DFT results

Crystal, Space group, Case, Functional, Result
Mg3Zn7F20, Cmmm, (100) surface, r²SCAN, surface energy 0.62 J m⁻²
YNaBr₄, "P2/c, no. 13", -, HSE06, calculated energy band gap 5.08 eV